Calculated properties

monoclinic TiHf₃Se₈ [C2/m, no. 12] was studied in r²SCAN, where its min. optical phonon freq. at Γ (imag. as negative) equals 46.93 cm⁻¹.
orthorhombic CdMg₃O₄ [Cmmm, no. 65] was studied in GGA-PBEsol, where its volume equals 10.4 Å3/atom.
chalcopyrite MgSiP₂ ([100], [001] shear strain component = +1.5%) was studied in MACE-MPA-0 (machine-learned potential), where its elastic strain energy equals 0.679 meV per atom and its tangential stress equals 0.688 GPa.
V2MoO8 [Cmm2] (-2.25% uniaxial strain along [010], other dimensions held) was studied in r²SCAN (remark: without LO-TO splitting), where its highest Γ-point phonon frequency equals 1017 cm⁻¹.
tetragonal CdPb₄S₃Se₂ [I4mm, no. 107] was studied in PET-OMat-S (machine-learned potential), where its min. optical phonon freq. at Γ (imag. as negative) equals -28.70 cm⁻¹.
Within r²SCAN, AgInS2 [P-4m2] is found to have a ρ of 4.849 g/cc, a mean nearest-neighbour (NN) spacing of 2.504 Å, an a of 4.021 Å, a c-axis lattice parameter of 6.074 Å and an average of the 4 shortest interatomic distances from the Ag site of 2.552 Å. Experiment gives AgInS2 (chalcopyrite, I-42d) a density of 5 g/cm³ (low-temperature form).
Within HSE12s, Ba2Au4ZnGaIn2 [C222] is found to have a calculated bandgap of 0.00 eV.
hexagonal BI₃ [P6₃/m, no. 176] was studied in HSE06+D3, where its calculated bandgap equals 3.74 eV.
Within HSE, CrB-type NbB [Cmcm, no. 63] ([001], [010] shear strain component = +3%) is found to have a calculated bandgap of 0.00 eV. Experimentally, unstrained NbB (B_f, Cmcm) has a band gap of 0 eV (a metal, no gap).
monoclinic TaTi₂Ge₃ [P2/m, no. 10] was studied in HSE, where its calculated bandgap equals 0.00 eV.
Within r²SCAN, Heusler FeCo₂Si is found to have a min. optical phonon freq. at Γ (imag. as negative) of 265.2 cm⁻¹.
Mg3Zn3S4Se2 [P4mm] was studied in PET-OMat-S (machine-learned potential), where its formation enthalpy equals -0.88 eV/atom.